Simulation summary

[r2SCAN] ordered Zr₀.₅Ti₀.₅Ni₃ (Cmmm, #65): mean distance from Zr to its 12 nearest neighbours = 2.601 Å